Crystal & Space group & measured & Functional & Remark & Formation energy [eV/atom] \\
\hline
CaY2InO & P4/mmm & - & r2SCAN & - & -1.6 \\
Ba2MgS3 & Immm & - & r2SCAN & - & -2.0 \\
KPS & P21/m & - & r2SCAN & - & -0.8 \\
La2Ir3Ge & R-3m & - & r2SCAN & - & -0.8 \\
Ag2Cu2Sn & I4mm & - & r2SCAN & - & 0.2 \\
CdHg3SSe3 & Pm & - & PBEsol & - & -0.3 \\
Cu7P & Fm-3m & - & MS2 & doubtful: it includes the strain energy of another functional's geometry & 0.0 \\
pyrite TiO2 & - & TiO2 (phase not stated): formation enthalpy -912 kJ/mol (298 K) & r2SCAN & - & -3.1 \\
LiInGe2O6 & R3 & - & r2SCAN+rVV10 & - & -1.9 \\
Y2In2BN5 & R-3m & - & r2SCAN+rVV10 & - & -0.4 \\
PbCdS2 & C2/m & - & LDA & doubtful: it includes the strain energy of another functional's geometry & -0.6 \\
MgTl2Te4 & R-3m & - & LDA & doubtful: it includes the strain energy of another functional's geometry & -0.2 \\